Calculated properties

| compound | space group | system | functional | remark | substitution energy [eV] |
|---|---|---|---|---|---|
| WAl4 | Cm | Sn substituting for Al (site 2 of 7), 1 in 24 | r2SCAN+SOC | doubtful: it includes the strain energy of another functional's geometry | 0.85 |
| magnesium manganese oxide (Mg₃MnO₄) | #65 | Al_Mn defect, site fraction 1/8 | r2SCAN+rVV10 | - | 0.28 |
| Nb3V2N5 | P-6m2 | O substituting for N (next to 3 Nb and 3 V), 1 in 20 | r2SCAN meta-GGA | - | -1.53 |
| vanadium molybdenum silicide (V₅MoSi₂) | #115 | Zr_V defect (site 1 of 2), site fraction 1/20 | HSE06 hybrid DFT | - | 1.64 |
| In-Au-Bi compound InAu₂Bi | #59 | Pb_In defect, site fraction 1/8 | SOGGA | - | 0.39 |
| VSnS2Se2 | P-3m1 | Cr substituting for V, 1 in 4 | rVV10 | - | 0.63 |
| Sr-Ga compound Sr₃Ga₈ | #12 | Sn_Ga defect (site 2 of 4), site fraction 1/24 | r2SCAN meta-GGA | - | -0.07 |
| hafnium titanium telluride (HfTi₂Te₆) | - | Bi_Ti defect in a sheet, site fraction 1/8 | MACE-MPA-0 (machine-learned potential) | - | 2.26 |
| NiV2Se6 | C2/m | As substituting for Se (site 2 of 3), 1 in 18 | HSE06+D3(BJ) | - | 1.22 |
| Ta-Nb-Co compound Ta₃Nb₃Co₇ | #160 | Sn_Ta defect (16-fold site), site fraction 1/12 | DFT (PBEsol) | - | 0.22 |
| barium strontium ruthenium oxide (Ba₂SrRuO₆) | #87 | P_O defect (6-fold site), site fraction 1/24 | DFT (PBEsol) | not the ground state | 5.26 |
| calcium lanthanum palladium germanide (CaLaPd₄Ge₂) | #187 | Sn_Ge defect, site fraction 1/8 | DFT (PBEsol) | - | -0.02 |